Computed values

DFT (PBEsol) predicts that GaN (gallium nitride) (#186) (wurtzite phase, sheared on the (0001) plane in the [1-100] direction under 8 GPa constant confining pressure, remaining stresses relaxed, stress and strain measured from the hydrostatically compressed state) has a true shear stress τ at γ = 1.4% of 1.26 GPa, a true shear stress τ at γ = 3.5% of 3.16 GPa, a true shear stress τ at γ = 7% of 6.21 GPa, a true shear stress τ at γ = 10.5% of 9.08 GPa, a true shear stress τ at γ = 14% of 11.7 GPa and a true shear stress τ at γ = 17.5% of 13.9 GPa.

DD-RSH-CAM predicts that S on O's site in α-quartz SiO2 (P3221) (remark: the carriers may be the host's own; a charge may not be stable) has a highest stable charge q of 2 e.

RPBE gives a single W adatom on Ru(0001), with a quarter layer of O in hcp hollows (2×2) (surface reaction allowed) (remark: the same calculation in r2SCAN+rVV10 missed its lab check; it reacts with the surface, and a lower structure may well be missing) an adatom binding energy E<sub>b</sub>, free-atom reference (positive = bound) of 7.59 eV.

HSE06 hybrid DFT gives As at the Zn position in ZnO (zinc oxide) (q = +1) a nearest-neighbor As–O distance (2 O atoms) of 1.83 Å, a harmonic arsenic–oxygen stretch constant for the 2 closest oxygen atoms of 13.7 eV/Å², a separation between arsenic and its 3rd closest neighbouring oxygen atom of 1.85 Å, an As–O stretching force constant for the 3rd nearest O atom of 12.1 eV/Å², a separation between arsenic and its 4th closest neighboring oxygen atom of 2.62 Å and a spring constant along the line from arsenic to the 4th closest oxygen atom of -0.3 eV/Å².